DFT results

formula  space group  method  remark  energy of mixing from ScTaO4 and ScNbO4 in the I-4m2 structure [meV/atom]
Sc2TaNbO8  C222  HSEsol  doubtful: it includes the strain energy of another functional's geometry  0.463